{"compound": "gamma-Ni2SiO4", "system": "Ca dopant on a Ni site (Ca_Ni), 1 out of 16", "method": "revPBE0", "calculated largest eigenvalue gap in the neighborhood of the Fermi level [eV]": 5.396, "calculated gap between the highest occupied and lowest unoccupied levels [eV]": 5.396, "net spin magnetic moment per cell [μ_B]": 30, "maximum spin magnetic moment on a single atom [μ_B]": 1.754}
{"compound": "RhPt2Al4", "space_group": "R-3m", "system": "(0001) surface, 13.7 Å film", "method": "DFT (r2SCAN)", "surface formation energy [J/m²]": 1.55}
{"compound": "MnAgAl2", "space_group": "#123", "system": "Fe dopant on a Mn site (Fe_Mn), 1 out of 8", "method": "hybrid DFT (HSE06)", "near-Fermi-level density of states (DOS, window half-width ≈ 0.4 eV) [states/eV per atom]": 0.258, "DOS spin polarization near EF [%]": -1.16, "net spin magnetic moment per cell [μ_B]": 26.3, "maximum spin magnetic moment on a single atom [μ_B]": 3.756}
{"compound": "Sc2Pt2Ga", "space_group": "#71", "system": "(100) face, 8.5-Å-thick slab", "method": "optB88-vdW", "work function [eV]": 4.38}